When monoclinic Al2Cu in P21/m is calculated with DFT (r2SCAN), the DOS within ~0.2 eV of E_F is 0.280 states/eV per atom.
When Y2IrNi3 in R-3m is calculated with DFT-PBEsol, the DOS within ~0.4 eV of E_F is 0.811 states/eV per atom.
We ran hybrid DFT (HSE06) on hexagonal CNTa2 in P-6m2 (remark: doubtful: it includes the strain energy of another functional's geometry) and found that its ΔE_f is -0.82 eV per atom.
We ran vdW-DF2 on a substitutional iridium impurity at the molybdenum site (site 1 of 2) in β′-MoO3 in P21/c (1 of 8 replaced) (remark: doubtful: it includes the strain energy of another functional's geometry) and found that its ΔE_sub is 6.60 eV.
We ran DFT (r2SCAN) on monoclinic AsS3Se2Zr4 in C2/m and found that its density ρ is 5.203 g/cm3, its ⟨d_NN⟩ is 2.604 Å, its lattice parameter a is 16.17 Å, its unit-cell parameter b is 3.736 Å, its unit-cell parameter c is 7.514 Å and its lattice angle β of the conventional cell is 102.6 degrees.
We ran hybrid DFT (HSE06) on a substitutional germanium impurity at the tin site (site 2 of 2) in monoclinic CuSb3Sn2 in Cc (1 of 12 replaced) and found that its DOS within ~0.4 eV of E_F is 0.056 states/eV per atom.
When the tetragonal Si2TiZr2(100) surface in P4/mbm (6.8 Å thick) is calculated with DFT (r2SCAN), the DOS within ~0.2 eV of E_F is 1.184 states/eV per atom.
We ran vdW-DF3-opt1 on neutral antisite phosphorus on the platinum sublattice (next to 3 Sb) in trigonal ordered LaPtSb0.5P0.5 in P3m1 (24-atom host supercell) and found that its DOS within ~0.4 eV of E_F is 0.477 states/eV per atom.